{"formula": "ZrHf5S3", "sg": "R3", "xc": "MS-B86bl", "DOS within ~0.2 eV of E_F [states/eV per atom]": 0.278}
{"formula": "Ca2PdPtAu2Al4", "sg": "Amm2", "xc": "HSE03+SOC", "DOS within ~0.2 eV of E_F [states/eV per atom]": 0.435}
{"formula": "NiOsY2Ge4", "sg": "Amm2", "xc": "r2SCAN meta-GGA", "DOS within ~0.2 eV of E_F [states/eV per atom]": 0.509, "G_VRH [GPa]": 24.95, "Young's modulus (Voigt–Reuss–Hill average) [GPa]": 69.65, "polycrystalline Poisson's ratio ν (Hill average)": 0.396, "polycrystalline longitudinal sound velocity [km/s]": 4.250, "transverse sound velocity v_t of the polycrystalline aggregate [km/s]": 1.765}
{"formula": "AlNiLa", "sg": "C2/m", "xc": "OFR2", "DOS within ~0.2 eV of E_F [states/eV per atom]": 0.501}
{"formula": "NaAlSi", "sg": "P4/nmm", "case": "+1% biaxial strain in the (001) plane", "xc": "DFT (PBEsol)", "DOS within ~0.2 eV of E_F [states/eV per atom]": 0.142, "energy difference ΔE with respect to the unstrained lattice [meV/atom]": 1.063, "avg. in-plane stress (+ = tension) [GPa]": 1.048}
{"formula": "ditantalum silicide", "sg": "I4/mcm", "xc": "SG4", "DOS within ~0.2 eV of E_F [states/eV per atom]": 0.545}
{"formula": "AuCaAs", "sg": "P-6m2", "case": "-2.4% uniaxial strain along [1-100]", "xc": "r²SCAN+D3(BJ)", "DOS within ~0.2 eV of E_F [states/eV per atom]": 0.236, "mean carrier speed at the Fermi energy [10⁵ m/s]": 4.476}
{"formula": "CuNi6Mn", "sg": "P4/mmm", "xc": "HSE06 hybrid DFT", "DOS within ~0.2 eV of E_F [states/eV per atom]": 0.470, "spin polarization near the Fermi level [%]": -44.32, "largest on-site spin moment [μB]": 3.986}
{"formula": "PtNbHfS6", "sg": "P3m1", "case": "-3% biaxial strain in the (0001) plane", "xc": "r²SCAN+D3(BJ)", "DOS within ~0.2 eV of E_F [states/eV per atom]": 0.247, "energy difference ΔE with respect to the unstrained lattice [meV/atom]": 24.37, "avg. in-plane stress (+ = tension) [GPa]": -6.602}
{"formula": "Pd4CuSe", "sg": "C2/m", "xc": "TM", "DOS within ~0.2 eV of E_F [states/eV per atom]": 0.625}
{"formula": "ordered Al0.2Ga0.8Sb0.6As0.4", "sg": "R3m", "xc": "WC", "DOS within ~0.2 eV of E_F [states/eV per atom]": 0.034}
{"formula": "Pt4FePd3", "sg": "P4/mmm", "case": "on the lattice of Mn3FePt4", "xc": "optB88-vdW", "DOS within ~0.2 eV of E_F [states/eV per atom]": 1.395, "spin polarization near the Fermi level [%]": -11.67, "largest on-site spin moment [μB]": 3.050}
{"formula": "PrKS2", "sg": "R-3m", "xc": "OFR2", "DOS within ~0.2 eV of E_F [states/eV per atom]": 1.049, "mean carrier speed at the Fermi energy [10⁵ m/s]": 0.755, "spin polarization near the Fermi level [%]": 100, "largest on-site spin moment [μB]": 1.847}
{"formula": "PtAg9", "sg": "Pmmm", "xc": "r²SCAN+SOC", "remark": "doubtful: the k-mesh, or the interpolation on it, may be too coarse", "DOS within ~0.2 eV of E_F [states/eV per atom]": 0.307}
{"formula": "RuZn", "sg": "Pm-3m", "xc": "vdW-DF-cx", "DOS within ~0.2 eV of E_F [states/eV per atom]": 1.386, "mean carrier speed at the Fermi energy [10⁵ m/s]": 3.784, "spin polarization near the Fermi level [%]": -7.56, "largest on-site spin moment [μB]": 0.574}
{"formula": "AlTlPAs", "sg": "I41md", "xc": "LDA (VWN)", "DOS within ~0.2 eV of E_F [states/eV per atom]": 0.406}